At the GGA-PBE level, HfGeSi2O8 (Pm) (+3% biaxial strain in the (010) plane) shows a harmonic average of the effective mass of holes over crystal directions of 1.817 m₀.
According to GGA-PBE, SnCP₂H₅I₃ (#38) has an average volume per atom of 27.3 A^3/atom.